{"formula": "rhombohedral CrBr3", "case": "atomically thin sheet, number of layers: 2", "xc": "HSE", "conduction band minimum below the vacuum level [eV]": 4.56}
{"formula": "fergusonite LuTaO4 (010) surface", "sg": "#15", "case": "16.3 Å thick film", "xc": "HSE06@PBE", "conduction band minimum below the vacuum level [eV]": 3.01}
{"formula": "orthorhombic BaAg2SnSe4 (010) surface", "sg": "#23", "case": "3.9 Å thick film", "xc": "GGA-PBE", "conduction band minimum below the vacuum level [eV]": 3.90}
{"formula": "O'3-NaNiO2 (100) surface", "sg": "#12", "case": "5.0 Å thick film", "xc": "GGA-PBEsol", "remark": "doubtful: the cells may differ in a second way, such as a distortion that only some of them made, so their differences needn't come from the stated change", "conduction band minimum below the vacuum level [eV]": 6.23}
{"formula": "hexagonal GaS", "sg": "#187", "case": "atomically thin sheet, number of layers: 4", "xc": "r2SCAN+rVV10", "conduction band minimum below the vacuum level [eV]": 3.91}
{"formula": "monoclinic HfSnS4", "sg": "#12", "case": "atomically thin sheet, 1 ML", "xc": "DFT-LDA", "conduction band minimum below the vacuum level [eV]": 6.52}
{"formula": "orthorhombic Ta2O5 (010) surface", "sg": "#59", "case": "19.5 Å thick film", "xc": "vdW-DF", "conduction band minimum below the vacuum level [eV]": 4.49, "measured": "Ta2O5 (phase not stated): electron affinity 3.3 eV"}
{"formula": "trigonal Sn2GeSeTe2 (11-20) surface", "sg": "#156", "case": "8.7 Å thick film", "xc": "GGA-PBEsol", "conduction band minimum below the vacuum level [eV]": 4.09}
{"formula": "CdZnS2", "sg": "P3m1", "case": "(11-20) surface, 7.9 Å film", "xc": "GGA-PBE", "conduction band minimum below the vacuum level [eV]": 3.92}
{"formula": "LiI", "case": "(110) surface slab, with a thickness of about 10 Å", "xc": "HSE03", "conduction band minimum below the vacuum level [eV]": 1.90}
{"formula": "2H-CuInO2", "sg": "P63/mmc", "case": "(11-20) surface, 8.2 Å film", "xc": "DFT-LDA", "conduction band minimum below the vacuum level [eV]": 4.54}
{"formula": "GaAl2P3", "sg": "I-4m2", "case": "(100) surface, 5.8 Å film", "xc": "DFT-LDA", "conduction band minimum below the vacuum level [eV]": 5.32}
{"formula": "HfZr2TiS8", "sg": "Amm2", "case": "sheet, 2 layers", "xc": "PBE+D3(BJ)", "remark": "doubtful", "conduction band minimum below the vacuum level [eV]": 5.66}
{"formula": "tetragonal AlSc2N3 (001) surface", "sg": "#139", "case": "13.1 Å thick film", "xc": "DFT-LDA", "conduction band minimum below the vacuum level [eV]": 3.34}
{"formula": "t-LaVO4 (110) surface", "case": "10.5 Å thick film", "xc": "r2SCAN+rVV10", "conduction band minimum below the vacuum level [eV]": 4.21}
{"formula": "trigonal InGaNAs (11-20) surface", "sg": "#156", "case": "3.7 Å thick film", "xc": "DFT-LDA", "conduction band minimum below the vacuum level [eV]": 3.86}
{"formula": "stishovite (SiO2)", "case": "(100) facet, 16.9 Å thick film", "xc": "GGA-PBE", "conduction band minimum below the vacuum level [eV]": 3.96, "measured": "SiO2 (amorphous): electron affinity 0.9 eV (298 K)"}
{"formula": "zinc-blende MgSe", "sg": "F-43m", "case": "(110) surface, 4.2 Å film", "xc": "HSE06@PBE", "conduction band minimum below the vacuum level [eV]": 3.09}
{"formula": "trigonal Pb3SSeTe (11-20) surface", "sg": "#156", "case": "6.5 Å thick film", "xc": "HSE06@PBE", "conduction band minimum below the vacuum level [eV]": 3.90}
{"formula": "GaTe", "case": "neutral Te on the Ga site (TeGa) (site 2 of 3) in a sheet, 36 atoms per supercell", "xc": "HSE", "remark": "doubtful", "conduction band minimum below the vacuum level [eV]": 4.23}
{"formula": "HfZr2SeS5", "case": "atomically thin sheet", "xc": "GGA-PBE", "conduction band minimum below the vacuum level [eV]": 5.19}
{"formula": "monoclinic Ga4GeS8 (110) surface", "sg": "#12", "case": "7.0 Å thick film", "xc": "HSEsol", "remark": "doubtful: the cells may differ in a second way, such as a distortion that only some of them made, so their differences needn't come from the stated change", "conduction band minimum below the vacuum level [eV]": 4.24}
{"formula": "trigonal ordered Hg0.25Cd0.5Zn0.25O (11-20) surface", "sg": "#156", "case": "3.5 Å thick film", "xc": "vdW-DF2", "conduction band minimum below the vacuum level [eV]": 4.21}
{"formula": "SrZn2As2", "sg": "P-3m1", "case": "(11-20) surface, 4.3 Å film", "xc": "GGA-PBE", "conduction band minimum below the vacuum level [eV]": 2.89}
{"formula": "trigonal ordered Ga0.5Al0.5BN2 (11-20) surface", "sg": "#156", "case": "4.3 Å thick film", "xc": "RPBE", "conduction band minimum below the vacuum level [eV]": 3.25}
{"formula": "trigonal LaYS3 (11-20) surface", "sg": "#156", "case": "9.0 Å thick film", "xc": "SCAN", "conduction band minimum below the vacuum level [eV]": 2.50}
{"formula": "rhombohedral InAlO3 (11-20) surface", "sg": "#161", "case": "5.2 Å thick film", "xc": "GGA-PBEsol", "conduction band minimum below the vacuum level [eV]": 4.81}
{"formula": "tetragonal ordered In0.25Ga0.25Al0.5N (100) surface", "sg": "#82", "case": "11.5 Å thick film", "xc": "GGA-PBE", "conduction band minimum below the vacuum level [eV]": 4.37}
{"formula": "orthorhombic InGa2As3 (010) surface", "sg": "#44", "case": "12.5 Å thick film", "xc": "GGA-PBEsol", "conduction band minimum below the vacuum level [eV]": 4.13}
{"formula": "Ge2ScSbTe5", "sg": "Cm", "case": "(010) surface, 5.9 Å film", "xc": "GGA-PBE", "conduction band minimum below the vacuum level [eV]": 3.60}
{"formula": "rhombohedral ordered Hg0.8Zn0.2Te (11-20) surface", "sg": "#160", "case": "4.5 Å thick film", "xc": "HSE", "conduction band minimum below the vacuum level [eV]": 3.45}
{"formula": "wurtzite AlP (10-10) surface", "sg": "#186", "case": "6.6 Å thick film", "xc": "PBE+D3", "conduction band minimum below the vacuum level [eV]": 3.92}